Compound & Symmetry & Method & d ln μ/d ln V of the magnetic moment μ & Bulk modulus −V(∂P/∂V) [GPa] \\
\hline
Cr3Co3B8 & Pmm2 & r2SCAN & 6.65 & 300 \\